Calculated properties

At the HSE06 ΔSCF on r2SCAN+rVV10 geometries level, an N atom (in a molecule with no bond to the surface; bonded to 2 H and C; donating an H bond to O) of intact adsorbed (3-aminopropyl)triethoxysilane on amorphous SiO<sub>2</sub> with 4.1 Si-CH<sub>3</sub> groups/nm² (θ = 0.69 nm⁻²) (remark: not checked against measurements; one small patch, and a learned potential made the glass) shows a core-level N 1s binding-energy shift (relative to N bonded to 2 H and C in gaseous APTES) of -1.21 eV. According to PBEsol ΔSCF on r2SCAN+rVV10 geometries, an N atom (in C8H25HfN4; bonded to 2 C and Hf; accepting an H bond from O; one of 2 alike) of reacted Hf(NMe2)4 (turned into C8H25HfN4 (with H from the slab, on O)) on 4H-SiC(0001), with one OH on each top Si atom (coverage 1.02 per nm²) (remark: not checked against measurements; an idealized termination; other products may be lower) has a core-level N 1s binding-energy shift (relative to N bonded to 2 C and Hf in gaseous Hf(NMe2)4) of -0.19 eV. According to HSE06 ΔSCF on r2SCAN geometries, substitutional Se on the N site (Se<sub>N</sub>) in wurtzite AlN (charge +1, atom: N with 5 Al at 1.92 to 2.48 Å, 4.8 Å from the defect) (remark: such values missed their lab check) has a core-level N 1s binding-energy shift (relative to the perfect crystal) of 0.72 eV. According to PBEsol ΔSCF on r2SCAN+rVV10 geometries, an N atom (bonded to 2 C and Al, and to Ru of the surface; one of 2 alike) of intact adsorbed Al(NMe2)3 on bare RuAl(110) (coverage 1.00 per nm²) (remark: not checked against measurements) has a core-level N 1s binding-energy shift (relative to N bonded to 2 C and Al in gaseous Al(NMe2)3, after adding the adsorbate-free surface's work function) of -0.03 eV. At the HSE06 ΔSCF on r2SCAN+rVV10 geometries level, a surface N atom (bonded to 3 H and Ga; donating 3 H bonds to N; level with the surface's top heavy atom; one of 3 alike) of NH<sub>2</sub>/NH<sub>3</sub>-terminated GaN(0001) (3:1, one adsorbate on each top Ga atom) (remark: its lab check passed, but had no case like this; the slab has an unscreened polarization field; the slab's own field lowers the top's lines by roughly 0.2 eV against the substrate's) shows a core-level N 1s binding-energy shift (relative to the substrate's own line) of 2.80 eV. According to PBEsol ΔSCF on r2SCAN+rVV10 geometries, an N atom (in C8H20N2Si; bonded to H, C and Si, and to Ru of the surface) of reacted SiH2(NHtBu)2 (split into C8H21N2Si (on Ru) and H (on Ru)) on bare Ru(0001) (coverage 0.63 per nm²) (remark: not checked against measurements; other products may be lower) has a core-level N 1s binding-energy shift (relative to N bonded to H, C and Si in gaseous SiH2(NHtBu)2, after adding the adsorbate-free surface's work function) of 0.08 eV. At the HSE06 ΔSCF on r2SCAN+rVV10 geometries level, an N atom (in Cl2H3HfN2; bonded to H, N and Hf) of the adsorbed product of the step N-HfCl3* + N2H4 → N-HfCl2(NHNH2)* + HCl (earlier: HfCl4 binds at N-H and loses Cl as HCl) on (0001) face of beta-Si<sub>3</sub>N<sub>4</sub> bearing 6.0 NH<sub>2</sub> and 6.0 NH species per square nanometre (θ = 0.67 nm⁻²) (remark: not checked against measurements; the product may have lower forms) shows a core-level N 1s binding-energy shift (relative to N bonded to 2 H and N in gaseous N2H4) of -3.76 eV. According to HSE06 ΔSCF on r2SCAN+rVV10 geometries, an N atom (in C4H12N2Ti; bonded to 2 C and Ti) of the adsorbed product of the step O-H* + O-Ti(NMe2)3* → (O)2Ti(NMe2)2* + HNMe2 (earlier: Ti(NMe2)4 binds at O-H and loses NMe2 as HNMe2) on hydroxylated anatase TiO<sub>2</sub>(001) surface (4.7 terminal OH/nm²) (θ = 0.78 nm⁻²) (remark: not checked against measurements; the real surface's full reconstruction is left out; the product may have lower forms) has a core-level N 1s binding-energy shift (relative to N bonded to 2 C and Ti in gaseous Ti(NMe2)4) of 0.37 eV. According to PBEsol ΔSCF on r2SCAN+rVV10 geometries, an N atom (bonded to 2 H and C, and to Hf of the surface; donating an H bond to O) of intact adsorbed aniline on aminated monoclinic HfO<sub>2</sub>(001) (bridging NH<sub>2</sub>: 3.8 nm⁻², bridging OH: 3.8 nm⁻²) (θ = 0.95 nm⁻²) (remark: not checked against measurements; the surface is metastable, as it has a lower form) has a core-level N 1s binding-energy shift (relative to N bonded to 2 H and C in gaseous aniline) of -0.91 eV. At the RPBE ΔSCF on r2SCAN+rVV10 geometries level, an N atom (bonded to 2 C and Si, and to Ta of the surface; one of 2 alike) of intact adsorbed SiMe2(NMe2)2 on clean cubic TaN(100) in a distorted geometry (θ = 0.65 nm⁻²) (remark: not checked against measurements; the thin slab distorts; the surface is metastable, as it has a lower form; partly dissociated, with a bond stretched by over 18%; the slab is probably too thin, so it may be 0.4 eV off; the hole is probably overscreened in this small cell) shows a core-level N 1s binding-energy shift (relative to N bonded to 2 C and Si in gaseous SiMe2(NMe2)2, after adding the adsorbate-free surface's work function) of -1.08 eV. At the PBEsol ΔSCF on r2SCAN+rVV10 geometries level, an N atom (bonded to 2 H and N; donating an H bond to O) of intact adsorbed N2H4 on Ir(111) surface with a 1/4 ML (2×2) oxygen overlayer in fcc hollow sites (θ = 0.98 nm⁻²) (remark: not checked against measurements) shows a core-level N 1s binding-energy shift (relative to N bonded to 2 H and N in gaseous N2H4, after adding the adsorbate-free surface's work function) of -0.94 eV. At the r2SCAN ΔSCF on r2SCAN+rVV10 geometries level, an N atom (in C12H30HfN3; bonded to 2 C and Hf; one of 3 alike) of the adsorbed product of the step Si-H* + Hf(NEt2)4 → Si-Hf(NEt2)3* + HNEt2 on (2×1)-reconstructed Si(100) surface with each dimer atom capped by one H (θ = 0.85 nm⁻²) (remark: not checked against measurements; the product may have lower forms) shows a core-level N 1s binding-energy shift (relative to N bonded to 2 C and Hf in gaseous Hf(NEt2)4) of 0.16 eV, an initial-state part of the N 1s shift (relative to N bonded to 2 C and Hf in gaseous Hf(NEt2)4) of 1.27 eV and a final-state (screening) part of the N 1s shift (relative to N bonded to 2 C and Hf in gaseous Hf(NEt2)4) of -1.11 eV. According to r2SCAN ΔSCF on r2SCAN+rVV10 geometries, an N atom (bonded to H and 2 C) of intact adsorbed pyrrole on clean α-Al<sub>2</sub>O<sub>3</sub>(0001) (θ = 0.73 nm⁻²) (remark: not checked against measurements) has a core-level N 1s binding-energy shift (relative to N bonded to H and 2 C in gaseous pyrrole) of -0.29 eV, an initial-state part of the N 1s shift (relative to N bonded to H and 2 C in gaseous pyrrole) of 0.78 eV and a final-state (screening) part of the N 1s shift (relative to N bonded to H and 2 C in gaseous pyrrole) of -1.07 eV. According to HSE06 ΔSCF on r2SCAN geometries, a N-site vacancy (V<sub>N</sub>) in hexagonal BN (at the measured lattice, charge -1, atom: N with 3 B at 1.43 to 1.48 Å, 2.5 Å from the defect) (remark: such values missed their lab check) has a core-level N 1s binding-energy shift (relative to the perfect crystal) of -1.33 eV. At the PBEsol ΔSCF on r2SCAN+rVV10 geometries level, an N atom (in C6H18N3Sn; bonded to 2 C and Sn) of the adsorbed product of the step O-H* + Sn(NMe2)4 → O-Sn(NMe2)3* + HNMe2 on hydroxylated wurtzite ZnO(0001) (5.6 bridging OH/nm²) (θ = 0.92 nm⁻²) (remark: not checked against measurements; the slab has an unscreened polarization field; the product may have lower forms) shows a core-level N 1s binding-energy shift (relative to N bonded to 2 C and Sn in gaseous Sn(NMe2)4) of -2.27 eV. At the PBEsol ΔSCF on r2SCAN+rVV10 geometries level, an N atom (in C8H23HfN4; bonded to 2 C and Hf) of reacted Hf(NMe2)4 (split into C8H23HfN4 (on W) and H (on W)) on bare W(110) (coverage 0.88 per nm²) (remark: not checked against measurements; other products may be lower; the hole is probably overscreened in this small cell; a charge-transfer final state, so the main line may lie higher) shows a core-level N 1s binding-energy shift (relative to N bonded to 2 C and Hf in gaseous Hf(NMe2)4, after adding the adsorbate-free surface's work function) of 0.09 eV. At the r2SCAN ΔSCF level, Al on Ge's site next to N on Ge's site in diamond-cubic Ge (Fd-3m) (at the measured lattice, charge 0, atom: N with 1 Al at 2.01 Å and 3 Ge at 2.11 to 2.12 Å, part of the defect) (remark: such values missed their lab check; one k-point can split like atoms by about 0.3 eV; less sure, as charge may have moved towards the hole) shows a core-level N 1s binding-energy shift (relative to N on Ge's site at charge -1) of 1.29 eV and a final-state (screening) part of the N 1s shift (relative to N on Ge's site at charge -1) of -0.18 eV. At the PBEsol ΔSCF on r2SCAN geometries level, an N atom (bonded to 1 N at 1.34 Å and 3 Ti at 1.94 to 2.01 Å; 2.6 Å from the defect's centre; 0.3 Å into the electrode from the electrode's outer plane) at interstitial F (2.3 Å into the electrode from the electrode's outer plane) in a stack of amorphous HfO<sub>2</sub> film with TiN(001) top and bottom electrodes and 5.2 × 10¹⁴ cm⁻² of extra oxygen (remark: atoms' shifts narrowly missed their lab check; one small model of the interface; the stack has a lower, rebuilt form; includes a wider rearrangement of the stack; atoms move off their sites; a lower structure may be missing) shows a core-level N 1s binding-energy shift (relative to the same atom without the defect) of 0.43 eV, an initial-state part of the N 1s shift (relative to the same atom without the defect) of 0.13 eV and a final-state (screening) part of the N 1s shift (relative to the same atom without the defect) of 0.30 eV. At the HSE06 ΔSCF on r2SCAN geometries level, a Cl–N defect pair (Cl<sub>O</sub>–N<sub>O</sub>) in β-Ga<sub>2</sub>O<sub>3</sub> (C2/m) (charge 0, on the O site with 3 Ga at 1.84 to 1.94 Å and the O site with 4 Ga at 1.87 to 2.07 Å, atom: N with 4 Ga at 1.87 to 1.96 Å, part of the defect) (remark: such values missed their lab check) shows a core-level N 1s binding-energy shift (relative to N on O's site at charge -1) of 0.71 eV. At the r2SCAN ΔSCF on r2SCAN+rVV10 geometries level, an N atom (in C6H6N; bonded to H and C, and to 2 Mo of the surface) of the adsorbed product of the step aniline → NHPh* + H* (aniline dissociates at a bond to H) on bare Mo(110) (coverage 0.89 per nm²) (remark: not checked against measurements; the product may have lower forms) shows a core-level N 1s binding-energy shift (relative to N bonded to 2 H and C in gaseous aniline, after adding the adsorbate-free surface's work function) of -2.16 eV, an initial-state part of the N 1s shift (relative to N bonded to 2 H and C in gaseous aniline, after adding the adsorbate-free surface's work function) of 1.48 eV and a final-state (screening) part of the N 1s shift (relative to N bonded to 2 H and C in gaseous aniline, after adding the adsorbate-free surface's work function) of -3.64 eV. According to RPBE ΔSCF on r2SCAN+rVV10 geometries, an N atom (in C2H6N; bonded to 2 C, and to Ti of the surface) of reacted Sn(NMe2)4 (split into C6H18N3Sn (on Ti) and C2H6N (on Ti)) on pristine TiN (100) facet (θ = 0.86 nm⁻²) (remark: not checked against measurements; other products may be lower) has a core-level N 1s binding-energy shift (relative to N bonded to 2 C and Sn in gaseous Sn(NMe2)4, after adding the adsorbate-free surface's work function) of -2.92 eV. According to r2SCAN ΔSCF on r2SCAN+rVV10 geometries, an N atom (in C2H8NSi; bonded to 2 C and Si, and to Si of the surface) of reacted SiH3(NMe2) (split into C2H8NSi (on Co and Si) and H (on Co and Si)) on bare CoSi2(111), ending in a Si-Co-Si trilayer (coverage 0.91 per nm²) (remark: not checked against measurements; other products may be lower) has a core-level N 1s binding-energy shift (relative to N bonded to 2 C and Si in gaseous SiH3(NMe2), after adding the adsorbate-free surface's work function) of 0.27 eV, an initial-state part of the N 1s shift (relative to N bonded to 2 C and Si in gaseous SiH3(NMe2), after adding the adsorbate-free surface's work function) of 3.06 eV and a final-state (screening) part of the N 1s shift (relative to N bonded to 2 C and Si in gaseous SiH3(NMe2), after adding the adsorbate-free surface's work function) of -2.79 eV. According to PBEsol ΔSCF on r2SCAN+rVV10 geometries, an N atom (bonded to 2 C and Zr, and to Mg of the surface; one of 3 alike) of intact adsorbed Zr(NEtMe)4 on pristine MgO (100) facet (θ = 0.71 nm⁻²) (remark: not checked against measurements) has a core-level N 1s binding-energy shift (relative to N bonded to 2 C and Zr in gaseous Zr(NEtMe)4) of -0.35 eV. According to r2SCAN ΔSCF, N on C's site next to N on C's site in C (Fd-3m) (charge 0, atom: N with 3 C at 1.44 to 1.45 Å, part of the defect) (remark: such values missed their lab check) has a core-level N 1s binding-energy shift (relative to N on C's site at charge +1) of -4.21 eV, an initial-state part of the N 1s shift (relative to N on C's site at charge +1) of -4.92 eV and a final-state (screening) part of the N 1s shift (relative to N on C's site at charge +1) of 0.71 eV.